Compound & System & Theory & Remark & Isotropic ¹⁷O hyperfine constant a$_{iso}$ [MHz] & ¹⁷O HFC tensor principal value of least magnitude [MHz] & Intermediate-magnitude principal component of the oxygen-17 hyperfine interaction [MHz] & Largest-magnitude principal value of the ¹⁷O hyperfine tensor [MHz] \\
\hline
InGaZnO$_{4}$ quenched into the amorphous state at 3 K ps⁻¹ & O atom (neighbours Ga at 1.84 Å (which has 3 O), Zn at 1.93 Å (4 O), In at 2.10 Å (6 O); 3.04 Å from the defect) at an O vacancy (charge +1; the missing O was bonded to 2 Ga and 1 Zn; nearest metals Ga at 1.6 Å, Zn at 1.7 Å, Ga at 2.1 Å, Zn at 3.6 Å and Zn at 3.6 Å) & r2SCAN & not checked against measurements; a learned potential made the glass; this form is never the stable one in HSE06 & -39.8 & -28.3 & -28.7 & -62.4 \\